Task: estimate the r2SCAN + T-matrix and Boltzmann transport result for substitutional Zn in diamond (C) (-2 charge state, 1 × 10²⁰ defects per cm³, at 300 K within the relaxation time approximation, excluding scattering by free carriers) (remark: this method missed its lab check on dopants that give free carriers).
Answer: frequency below which phonons contribute 50% of κ_L 5.9 THz and Λ_ph at 50% cumulative κ_ph 380 nm

Task: estimate the DFT-PBEsol result for tetragonal (P42/nmc) ZrO2 co-doped with 6.25 at.% Gd and 6.25 at.% Nb (cation basis) (fully relaxed, single Zr28Gd2Nb2O64 SQS) (remark: the same calculation in r2SCAN+rVV10 missed its lab check).
Answer: E − E_Pca2_1 8.7 meV per formula unit

Task: estimate the PBEsol + Landauer transport result for Al at the Σ13(431)[-111] symmetric tilt GB in bcc Mo (replacing Mo, 0.99 solute atoms per nm²) (remark: the same calculation in r2SCAN missed its lab check on pure metals' clean boundaries; may not be converged).
Answer: excess specific resistance relative to the clean boundary 0.077 fΩ m², resistance–area product (RA) 0.847 fΩ m², mean reflection coefficient for electrons 51.0 % and G/A (Landauer) 0.6021 ×10¹⁵ S/m²

Q: What does hybrid DFT (HSE06) give for O-site N in amorphous In-Zn mixed oxide ([In]:[Zn] = 1:2) (remark: a learned potential made the glass; not checked against measurements, and a related check on crystals missed)?
A: The standard deviation of the (+1/-1) charge transition level over sites is 0.19 eV and the standard deviation over sites of the (+1/-1) transition level above the valence band maximum is 0.23 eV.

Q: What does ωB97M-V//ωB97X-D3(BJ) give for the gas-phase dissociation B(OMe)⁺ → B + OCH3⁺ (rearranged) (remark: not checked against measurements)?
A: The D(0 K) is 4.43 eV.

Task: estimate the DFT (r2SCAN) result for an In atom (neighbours O at 2.05, 2.06, 2.11, 2.23 and 2.63 Å; nearest metal In at 3.30 Å; 7.67 Å from the defect) at an O vacancy holding one H (charge 0; as H on metal; the missing O was bonded to 3 In and 1 Zn; nearest metals In at 2.0 Å, In at 2.1 Å, Zn at 2.4 Å, Zn at 3.2 Å and Zn at 3.2 Å) in a-InGaZnO (In:Ga:Zn = 2:1:3) (remark: not checked against measurements; a learned potential made the glass; it may ionize in a larger cell; this method's Ga and In couplings were 30 to 70% too small in two measured radicals; the isotropic part lacks core polarization; this form is never the stable one in HSE06).
Answer: isotropic hyperfine interaction with the indium-115 nucleus 99.0 MHz, ¹¹⁵In A-tensor principal value (smallest by absolute value) 98.0 MHz, principal ¹¹⁵In hyperfine coupling constant of intermediate magnitude 98.0 MHz and ¹¹⁵In hyperfine interaction along the principal axis of strongest coupling 101 MHz

Q: What does r2SCAN+rVV10 give for the band of the antisymmetric deformation of CH3 bonded to N (the lower in wavenumber of 2 such; 2 modes per cell) at the reacting site before the step NMe2* + H* → HNMe2 (earlier: HNMe2 dissociates at a bond to H) on clean Ru(0001) (1.0 nm² supercell) (remark: such values missed their lab check in r2SCAN+rVV10)?
A: The lowest harmonic frequency in the band is 1361 1/cm and the harmonic frequency ω of the band's highest-frequency mode is 1382 1/cm.

Task: estimate the PBE0-D3(BJ)//ωB97X-D3(BJ) result for Cl-atom loss on electron ionization of gaseous HCOCl (products: HCO⁺ + Cl + 2 e⁻) (remark: not checked against measurements).
Answer: 0 K thermochemical threshold energy 11.99 eV